Calculated properties

Task: estimate the transition-state theory on ωB97M-V//r²SCAN+rVV10 result for the reaction O-H* + Hf(MeCp)2Me(OMe) → O-Hf(MeCp)2Me* + MeOH (Hf(MeCp)2Me(OMe) = methoxo(methyl)bis(methylcyclopentadienyl)hafnium) at a full inhibitor layer of acetic acid (bound by AcOH + OH* → C2H3O2* + H2O; 3.4 per nm²) on amorphous SiO2 with 4.1 OH per nm² (1.45 nm² cell, gas at 10 Pa) (remark: not checked against measurements; a spectator ligand has slipped on or left its metal; from a constrained structure, not a true saddle; one patch of a glass that a learned potential made; the slab has a lower form; with estimated vibrations).
Answer: log10 of the rate constant from the adsorbed state in s⁻¹ at 250 °C -10.1

Q: What does transition-state theory on rev-vdW-DF2//r²SCAN+rVV10 give for the reaction [C2H3O2]* + MoO2Cl2 → Cl* + [C2H3O2]MoO2Cl at a full inhibitor layer of acetic acid (bound by AcOH + NH2* → C2H3O2* + NH3; 4.3 per nm²) on amorphous Si3N4 film surface with NH2 and NH site densities of 4.3 and 4.3 nm⁻², respectively (A = 1.16 nm², P = 10 Pa) (remark: not checked against measurements; from a constrained structure, not a true saddle; its edge-sharing tetrahedra may be unusually reactive; one patch of a glass that a learned potential made; the slab has a lower form; with estimated vibrations)?
A: The log10 of the rate constant from the adsorbed state in s⁻¹ at 400 °C is -1.0.

Task: estimate the transition-state theory on ωB97M-V//r²SCAN+rVV10 result for the reaction O-[C6H11]* + Ru(EtCp)2 → O-Ru(EtCp)* + [C6H11]EtCp (Ru(EtCp)2 = bis(ethylcyclopentadienyl)ruthenium) at a full inhibitor layer of 3-hexyne (bound by hexyne + H* → C6H11*; 2.5 per nm²), less one molecule per cell, on non-crystalline HfO2 with 6.7 surface OH groups per square nanometer (A = 1.19 nm², P = 10 Pa) (remark: not checked against measurements; crowded by its periodic images; one patch of a glass that a learned potential made; with estimated vibrations).
Answer: log10 of the rate constant from the adsorbed state in s⁻¹ at 250 °C -24.7